[DFT-r2SCAN] RbAlBiH (P3m1): enthalpy of formation = -0.37 eV per atom
[DFT-PBEsol] Sr3MgFe2O9 (P-3m1), -4.5% biaxial strain in the (0001) plane, other dimensions held: computed VBM–CBM gap = 0.50 eV
[DFT-PBEsol] Y2SeO6 (I-42m), ε_biax = -3% in the (110) plane: energy relative to the unstrained structure = 20.96 meV/atom, half-trace of the in-plane stress tensor (compression negative) = -8.463 GPa
[TM] PtGe (P63/mmc), cell parameters taken from ZrGe: computed VBM–CBM gap = 0.00 eV [experiment: unstrained PtGe (B31, Pnma): band gap = 0 eV (a metal, no gap)]
[RPA@r²SCAN] AlTaNb2W4 (C2/m): enthalpy of formation = -0.03 eV per atom
[PBEsol+DMFT] Cr2CN (Pmmn): computed VBM–CBM gap = 0.00 eV
[DFT-PBEsol] NbTa5Mo6 (Immm), at 3 GPa: atomic volume = 16.1 Å^3/atom
[optB88-vdW] La3Au2Sn4 (C2/m): density of states within about 0.2 eV of the Fermi energy = 0.526 states/eV per atom
[DFT-PBEsol] PdCoSn6 (R-3): atomic volume = 23.2 Å^3/atom
[GW (G0W0@PBEsol)] Ga6PAs5 (C2), under uniaxial strain of +3% in the [100] direction: computed minimum direct energy gap = 1.177 eV
[rVV10] TaPt2SSe5 (P3m1): atomic volume = 22.2 Å^3/atom
[DFT-HSE06] UIr2Ge2 (I4/mmm), ε_biax = +2% in the (001) plane (remark: not the ground state): computed VBM–CBM gap = 0.00 eV